PBEsol+DMFT predicts that cobalt substituting for iron (8-fold site) in Fe5Ge3 (P63/mcm) (1 in every 20 substituted) has a maximum PM-phase persistent d-shell moment of 1.778 μB and a maximum instantaneous local moment of a d shell of 2.335 μB.

PBEsol+DMFT gives a neutral oxygen-site vacancy (site 7 of 8) in MgFe2P2O8 (P1) (cell size N_atoms = 26) a maximum PM-phase persistent d-shell moment of 3.875 μB and a maximum instantaneous local moment of a d shell of 3.893 μB.

PBEsol+DMFT gives FePtPdNi5 (P4/mmm) a maximum PM-phase persistent d-shell moment of 2.698 μB and a maximum instantaneous local moment of a d shell of 2.881 μB.

PBEsol+DMFT predicts that a neutral Hf vacancy in HfVMn4 (F-43m) (24-atom cell) has a maximum PM-phase persistent d-shell moment of 1.376 μB and a maximum instantaneous local moment of a d shell of 2.466 μB.

PBEsol+DMFT gives manganese substituting for zinc in zinc-blende ZnO (1 in every 27 substituted) a maximum PM-phase persistent d-shell moment of 4.811 μB and a maximum instantaneous local moment of a d shell of 4.830 μB.

PBEsol+DMFT predicts that In substituting for Fe in MnFe2Si (Fm-3m) (25% In) has a maximum PM-phase persistent d-shell moment of 2.685 μB and a maximum instantaneous local moment of a d shell of 3.069 μB.

PBEsol+DMFT predicts that the (110) surface plane of FeCoAl2 (Fm-3m) (8.0 Å slab) has a maximum PM-phase persistent d-shell moment of 1.550 μB, a maximum instantaneous local moment of a d shell of 2.110 μB and a quasiparticle mass enhancement 1/Z of 2.450.

PBEsol+DMFT gives Co7Pd (P-6m2) a maximum PM-phase persistent d-shell moment of 0.948 μB and a maximum instantaneous local moment of a d shell of 1.675 μB.

PBEsol+DMFT predicts that BaMnWO6 (P312) has a maximum PM-phase persistent d-shell moment of 2.947 μB and a maximum instantaneous local moment of a d shell of 3.150 μB.

PBEsol+DMFT gives phosphorus substituting for selenium (3-fold site) in Ti4MnSe8 (R-3m) (1 in every 16 substituted) a maximum PM-phase persistent d-shell moment of 4.286 μB and a maximum instantaneous local moment of a d shell of 4.351 μB.

PBEsol+DMFT gives Mn3Ga4 (R-3m) a maximum PM-phase persistent d-shell moment of 2.709 μB and a maximum instantaneous local moment of a d shell of 3.065 μB.

PBEsol+DMFT predicts that TaRuGe (P-6m2) has a maximum PM-phase persistent d-shell moment of 0.039 μB, a maximum instantaneous local moment of a d shell of 1.478 μB and a quasiparticle mass enhancement 1/Z of 1.056.

PBEsol+DMFT predicts that the (11-20) surface of Cr2GaC (R-3m) (4.3 Å film) has a maximum PM-phase persistent d-shell moment of 1.387 μB, a maximum instantaneous local moment of a d shell of 2.391 μB and a quasiparticle mass enhancement 1/Z of 2.227.

PBEsol+DMFT predicts that Zn substituting for Ag (next to 12 Ag) in RhAg7 (Fm-3m) (14.3% Zn) has a maximum PM-phase persistent d-shell moment of 0.131 μB and a maximum instantaneous local moment of a d shell of 1.122 μB.

PBEsol+DMFT predicts that FeIr3Rh12 (P4/mmm) has a maximum PM-phase persistent d-shell moment of 2.584 μB and a maximum instantaneous local moment of a d shell of 2.853 μB.

PBEsol+DMFT gives dinickel germanide (P63/mmc) a maximum PM-phase persistent d-shell moment of 0.088 μB and a maximum instantaneous local moment of a d shell of 0.995 μB.

PBEsol+DMFT gives CuFe2S3 (Pnma) a maximum PM-phase persistent d-shell moment of 0.597 μB, a maximum instantaneous local moment of a d shell of 1.918 μB and a quasiparticle mass enhancement 1/Z of 1.596.

PBEsol+DMFT predicts that molybdenum substituting for hafnium in Hf2AlGe4 (P-4m2) (1 in every 8 substituted) has a maximum PM-phase persistent d-shell moment of 0.086 μB and a maximum instantaneous local moment of a d shell of 1.775 μB.

PBEsol+DMFT predicts that CrZn8 (I4/mmm) has a maximum PM-phase persistent d-shell moment of 3.284 μB and a maximum instantaneous local moment of a d shell of 3.519 μB.

PBEsol+DMFT predicts that indium substituting for cobalt in La2CoPtO6 (P21/c) (1 in every 4 substituted) has a maximum PM-phase persistent d-shell moment of 2.792 μB and a maximum instantaneous local moment of a d shell of 2.841 μB.

PBEsol+DMFT gives the (110) surface plane of Fe5Pt4Pd (P2/m) (4.6 Å slab) a maximum PM-phase persistent d-shell moment of 2.808 μB and a maximum instantaneous local moment of a d shell of 2.958 μB.

PBEsol+DMFT predicts that Sc3CoAu2 (P4/mmm) has a maximum PM-phase persistent d-shell moment of 0.332 μB and a maximum instantaneous local moment of a d shell of 1.457 μB.

PBEsol+DMFT gives the (110) surface plane of Mn2CoZn (P4mm) (6.0 Å slab) a maximum PM-phase persistent d-shell moment of 3.487 μB and a maximum instantaneous local moment of a d shell of 3.630 μB.

PBEsol+DMFT gives RuFeAl2 (Fm-3m) a maximum PM-phase persistent d-shell moment of 0.982 μB and a maximum instantaneous local moment of a d shell of 1.885 μB.